Calculations on the barium cobalt germanide Ba2Co5Ge4 [C2/m] with r2SCAN yield a log-log slope of magnetic moment versus volume of 1.70 and a B of 63.9 GPa.
Calculations on intermetallic Ti6CoSn2 [P-62m] with r2SCAN yield a log-log slope of magnetic moment versus volume of 3.07 and a B of 118 GPa.